DFT results

1. Cr1 Cu1 Se4 Ti1 (No. 74): DFT (r2SCAN) maximum spin moment within an atomic sphere 2.90 μB, energy difference E_non-AM − EAM between the most stable non-altermagnetic and altermagnetic orders -34 meV per magnetic atom